Computed values

Q: What does DFT (LDA) give for Zr4CdAlC2 (space group P-6m2, hexagonal) (remark: doubtful: it includes the strain energy of another functional's geometry)?
A: The E_form is -0.7 eV/atom.

Task: estimate the DFT-PBE result for Cu2ZnSnO4 (space group P-3m1, trigonal).
Answer: E_form -0.8 eV/atom

Q: What does MACE-MPA-0+D3(BJ) (machine-learned potential) give for BaSrTiSnO6 (space group I-4, tetragonal)?
A: The E_form is -2.9 eV/atom.

Q: What does LAK give for CaPbZr2O6 (space group P4mm, tetragonal) (remark: doubtful: it includes the strain energy of another functional's geometry)?
A: The E_form is -3.2 eV/atom.